Calculated properties

Task: estimate the r²SCAN result for Sc8InGaAl2N12 in P-1 (-1.5% biaxial strain in the (001) plane).
Answer: E$_{strained}$ − E$_{unstrained}$ 8.229 meV atom⁻¹ and average in-plane stress (σ$_{xx}$ + σ$_{yy}$)/2 (tensile > 0) -8.339 GPa

Task: estimate the SevenNet-0 (machine-learned potential) result for Ir$_{2}$PtNiSi$_{4}$ in Pm, No. 6 (biaxially strained by -1% in the (100) plane).
Answer: atomic volume 14.1 Å³/atom

Q: What does GGA-PBE give for wurtzite ZnS in P63mc?
A: The minimum optical phonon frequency ω$_{min}$ at the Γ point (imaginary modes negative) is 66.97 1/cm and the average ε$_{∞}$ is 5.845.
Measurements on ZnS (phase not stated) find an electronic permittivity of 5.13.

Q: What does GGA-PBE give for Fe$_{2}$Co$_{3}$Pt$_{3}$ in P-4m2, No. 115 (-2.4% [001] uniaxial strain)?
A: The unit-cell parameter a is 3.777 Å, the cell parameter along the c axis is 7.308 Å, the crystallographic density D$_{x}$ is 13.91 g cm⁻³, the avg. NN distance r$_{NN}$ is 2.596 Å, the shortest bond length from Co to its first coordination sphere is 2.570 Å and the distance from cobalt to the furthest atom in its first coordination sphere is 2.683 Å.

Task: estimate the PET-MAD-S 1.6 (machine-learned potential) result for Ti4C3Si in P63/mmc.
Answer: modulus of rigidity (Hill average) 134.9 GPa, polycrystalline Young's modulus (Hill) 327.4 GPa, second-order elastic constant C$_{11}$ 353.4 GPa, second-order elastic constant C$_{12}$ 105.5 GPa, second-order elastic constant C$_{13}$ 112.8 GPa and second-order elastic constant C$_{33}$ 345.6 GPa

Task: estimate the GGA-PBEsol result for ZrMoPt$_{4}$Si$_{6}$ in Pm, No. 6.
Answer: unit-cell parameter a 5.503 Å, lattice constant b 3.550 Å, cell parameter along the c axis 9.352 Å, crystallographic density D$_{x}$ 10.32 g cm⁻³, avg. NN distance r$_{NN}$ 2.455 Å and lattice parameter β (conventional cell) 90.12 °

Q: What does PET-OMat-S (machine-learned potential) give for CaTiB$_{4}$C$_{4}$ in P4/m, No. 83 (biaxially strained by -3% in the (001) plane)?
A: The E$_{strained}$ − E$_{unstrained}$ is 41.64 meV atom⁻¹ and the average in-plane stress (σ$_{xx}$ + σ$_{yy}$)/2 (tensile > 0) is -24.96 GPa.

Q: What does PET-MAD-S 1.6 (machine-learned potential) give for Cu2HgTiTe4 in I-42m?
A: The formation enthalpy is -0.32 eV/atom.

Task: estimate the r²SCAN result for ordered Ge$_{1.5}$Sn$_{1.5}$N$_{4}$ in Pm, No. 6 (remark: doubtful: it includes the strain energy of another functional's geometry).
Answer: formation enthalpy 0.09 eV/atom

Q: What does rev-vdW-DF2 give for ReSnS$_{2}$Te$_{2}$ in P-6m2, No. 187?
A: The formation enthalpy is -0.06 eV/atom.

Q: What does GGA-PBE give for ZrTa$_{2}$N$_{3}$ in I4/mmm, No. 139?
A: The minimum optical phonon frequency ω$_{min}$ at the Γ point (imaginary modes negative) is 76.80 1/cm.

Task: estimate the r²SCAN result for Ba$_{2}$ZrPbO$_{6}$ in P4/mmm, No. 123.
Answer: formation enthalpy -2.81 eV/atom